1. amorphous SiO2 with 4.1×10¹⁴ OH/cm², GaCl3 adsorbed on a full inhibitor layer of (dimethylamino)trimethylsilane (bound by SiMe3(NMe2) + H* → SiC3H9* + C2H7N; 2.8 per nm²), less one molecule per cell,, 1.45 nm² cell, gas at 10 Pa: transition-state theory on optB88-vdW//r2SCAN+rVV10 (remark: not checked against measurements; one patch of a glass that a learned potential made; the slab has a lower form; with estimated vibrations) log10(θ) at adsorption-desorption equilibrium for the intact molecule, 250 °C, reactions ignored -3.2
2. bare Co(0001) slab, MoO2Cl2 adsorbed on a full inhibitor layer of butanal (bound by butanal → C4H7O* + ½ H2; 6.1 per nm²), 1.47 nm² cell: r2SCAN+rVV10 minimum Mo(molecule)–H(inhibitor) distance 3.05 angstrom, height of the precursor Mo atom above the topmost heavy atom of the undisturbed layer 3.1 angstrom
3. bare TiN(100), reaction [C4H9S]* + GaCl3 → Cl* + [C4H9S]GaCl2 at a full inhibitor layer of butanethiol (bound by BuSH → C4H9S* + ½ H2; 5.6 per nm²), 1.78 nm² cell: rev-vdW-DF2//r2SCAN+rVV10 (remark: not checked against measurements; other bonds change too; the reference layer relaxed to a lower form) overall energy change of reaction from isolated reactants to isolated products 0.88 eV
4. m-HfO2(-111) with surface hydroxyls present as bridging OH (2.3 nm⁻²) and terminal OH (2.3 nm⁻²), reaction Ru(tmm)(CO)3 → RuC7H6O3* (in which the surface's O-H bond parts; Ru(tmm)(CO)3 = tricarbonyl(trimethylenemethane)ruthenium) at a full inhibitor layer of (dimethylamino)trimethylsilane (bound by SiMe3(NMe2) + H* → SiC3H9* + C2H7N; 3.1 per nm²), 1.31 nm² cell, gas at 10 Pa: transition-state theory on optB88-vdW//r2SCAN+rVV10 (remark: not checked against measurements; a higher saddle may lie on the way; with estimated vibrations) Arrhenius activation energy referenced to the adsorbed state at 250 °C 3.65 eV, log k (base 10, k in s⁻¹) for the surface reaction from the adsorbed state at 250 °C -23.8, log10 of the gross forward rate per site in s⁻¹ at 250 °C, not corrected for the reverse reaction -33.0
5. amorphous Al2O3 with 7.2×10¹⁴ OH/cm², reaction O-[C4H12NSi]* + WF6 → O-WF5* + [C4H12NSi]F at a full inhibitor layer of bis(dimethylamino)dimethylsilane (bound by SiMe2(NMe2)2 + H* → SiC4H12N* + C2H7N; 1.8 per nm²), 1.11 nm² cell, gas at 10 Pa: transition-state theory on optB88-vdW//r2SCAN+rVV10 (remark: not checked against measurements; an unconfirmed saddle; one patch of a glass that a learned potential made; the slab has a lower form; with estimated vibrations) log10 of the net rate per site in s⁻¹ at 400 °C, ignoring competing reactions -7.8, log10 of the net rate per site in s⁻¹ at 550 °C, ignoring competing reactions -6.5
6. bare W(110), reaction SiH2(NEt2)2 → SiH2(NEt2)* + NEt2* (SiH2(NEt2)2 = bis(diethylamino)silane) at a full inhibitor layer of butanethiol (bound by BuSH → C4H9S* + ½ H2; 6.1 per nm²), 1.48 nm² cell, gas at 10 Pa: transition-state theory on rev-vdW-DF2//r2SCAN+rVV10 (remark: not checked against measurements; from a constrained structure, not a true saddle; the final products' energy is unknown; the inhibitors move aside, over an unknown barrier; with estimated vibrations) log10 of the net rate per site in s⁻¹ at 150 °C, ignoring competing reactions -106.3, log10 of the net rate per site in s⁻¹ at 250 °C, ignoring competing reactions -86.5, log10 of the net rate per site in s⁻¹ at 350 °C, ignoring competing reactions -73.0
7. (0001) surface of wurtzite CoO bearing 5.7 bridging OH groups per square nanometre, representing cobalt native oxide, reaction C3H9OSi* + H2O → C3H10OSi + OH* at a full inhibitor layer of (dimethylamino)trimethylsilane (bound by SiMe3(NMe2) + H* → SiC3H9* + C2H7N; 2.8 per nm²), 1.40 nm² cell: HSE06-D3(BJ)//r2SCAN+rVV10 (remark: r2SCAN+rVV10 missed its lab check on layers' densities and losses; a higher saddle may lie on the way; includes a rearrangement of the surface; the saddle may be that of another motion; the top comes before the co-reactant splits) activation energy E_a referenced to the adsorbed state 0.81 eV
8. Ge(100)-2×1:H, with a single H on every dimer atom, reaction MoCl5 → MoCl4* + Cl*, 1.28 nm² cell: rev-vdW-DF2//r2SCAN+rVV10 (remark: not checked against measurements) reaction energy before product desorption, relative to the separated reactants, with the surface annealed -0.88 eV
9. hydroxylated hexagonal La2O3(0001) (10.0 OH/nm²), reaction O-H* + HfCl4 → O-HfCl3* + HCl at a full inhibitor layer of butanethiol (bound by BuSH + OH* → C4H9S* + H2O; 5.8 per nm²), less one molecule per cell,, 1.20 nm² cell, gas at 10 Pa: transition-state theory on ωB97M-V//r2SCAN+rVV10 (remark: not checked against measurements; from a constrained structure, not a true saddle; the separated products may be too high; the slab has a lower form; the surface has many forms, and lower ones may exist; the true top may be higher; with estimated vibrations) log10 of the net rate per site in s⁻¹ at 150 °C, ignoring competing reactions -0.2, log10 of the net rate per site in s⁻¹ at 250 °C, ignoring competing reactions -0.2, log10 of the net rate per site in s⁻¹ at 350 °C, ignoring competing reactions -0.2
10. bare Ru(0001) slab, reaction [C3H4F3S]* + Ru(EtCp)2 → EtCp* + [C3H4F3S]Ru(EtCp) (Ru(EtCp)2 = bis(ethylcyclopentadienyl)ruthenium) at a full inhibitor layer of CF3C2H4SH (bound by CF3C2H4SH → C3H4SF3* + ½ H2; 5.7 per nm²), 1.57 nm² cell: r2SCAN+rVV10 (remark: not checked against measurements; an inhibitor lifts off the surface, over an unknown barrier; includes a rearrangement of the surface; its electronic state is in doubt; the top may be a constrained point on the way into the layer) E_TS − E(separated reactants) 6.62 eV
11. Si(100)-(2×1), with one OH and one H on each dimer, and every OH on the same side of the row, reaction O-[C3H9Si]* + Hf(NMe2)4 → O-Hf(NMe2)3* + [C3H9Si]NMe2 (Hf(NMe2)4 = tetrakis(dimethylamido)hafnium) at a full inhibitor layer of (dimethylamino)trimethylsilane (bound by SiMe3(NMe2) + H* → SiC3H9* + C2H7N; 3.4 per nm²), 1.18 nm² cell, gas at 10 Pa: transition-state theory on HSE06-D3(BJ)//r2SCAN+rVV10 (remark: not checked against measurements; from a constrained structure, not a true saddle; the final products' energy is unknown; with estimated vibrations) log10 of the net rate per site in s⁻¹ at 150 °C, ignoring competing reactions -52.5, log10 of the net rate per site in s⁻¹ at 250 °C, ignoring competing reactions -43.5, log10 of the net rate per site in s⁻¹ at 350 °C, ignoring competing reactions -37.4
12. bare Mo(110) slab, MoO2Cl2 adsorbed on a full inhibitor layer of pinacolborane (bound by HBpin → BC6H12O2* + ½ H2; 2.6 per nm²), less one molecule per cell,, 1.54 nm² cell, gas at 10 Pa: transition-state theory on rev-vdW-DF2//r2SCAN+rVV10 (remark: not checked against measurements; with estimated vibrations) log10(θ) at adsorption-desorption equilibrium for the intact molecule, 400 °C, reactions ignored 0.0
13. H-terminated 4H-SiC(0001) (one H per surface Si atom), (1-ethyl-1,4-cyclohexadiene)(ethylbenzene)ruthenium adsorbed, 0.98 nm² cell, gas at 10 Pa: transition-state theory on HSE06-D3(BJ)//r2SCAN+rVV10 (remark: not checked against measurements; crowded by its periodic images; on the hexagonally stacked one of this polytype's two terraces) log10(θ) at adsorption-desorption equilibrium for the intact molecule, 250 °C, reactions ignored -5.7
14. bare Cu(111) slab, reaction [C2H3O2]* + Hf(OiPr)4 → OiPr* + [C2H3O2]Hf(OiPr)3* (Hf(OiPr)4 = tetraisopropoxohafnium) at a full inhibitor layer of acetic acid (bound by AcOH → C2H3O2* + ½ H2; 6.7 per nm²), 1.48 nm² cell: r2SCAN+rVV10 (remark: not checked against measurements; a lower path may exist) E_TS − E(separated reactants) 1.79 eV, activation energy E_a referenced to the adsorbed state 2.61 eV
15. OH-terminated disordered RuO2 layer on Ru(0001) at 3.8 OH/nm², modelling native ruthenium oxide, bis(ethylcyclopentadienyl)ruthenium adsorbed on a full inhibitor layer of butanethiol (bound by BuSH + OH* → C4H9S* + H2O; 3.8 per nm²), 1.57 nm² cell: optB88-vdW//r2SCAN+rVV10 (remark: not checked against measurements; its electronic state is in doubt; one patch of a glass that a learned potential made) molecular adsorption energy, E(surface + molecule) − E(surface) − E(molecule) -0.90 eV
16. a-WO3 surface (4.1 OH nm⁻²) representing the native oxide of tungsten, reaction O-H* + Ru(EtCp)(dmpd) → O-Ru(dmpd)* + EtCpH (Ru(EtCp)(dmpd) = (2,4-dimethylpentadienyl)(ethylcyclopentadienyl)ruthenium), 1.46 nm² cell, gas at 10 Pa: transition-state theory on optB88-vdW//r2SCAN+rVV10 (remark: r2SCAN+rVV10 missed its lab check on sticking probabilities; one patch of a glass that a learned potential made) log k (base 10, k in s⁻¹) for the surface reaction from the adsorbed state at 250 °C 6.8
17. bare cubic TaN(100), distorted, full inhibitor layer of pyridine (bound by pyridine → C5H4N* + ½ H2), 1.54 nm² cell, 5.2 molecules per nm²: rev-vdW-DF2//r2SCAN+rVV10 (remark: r2SCAN+rVV10 missed its lab check on layers' densities and losses; its electronic state is in doubt; r2SCAN+rVV10's magnetism here may be an artefact) average reaction energy per molecule -1.64 eV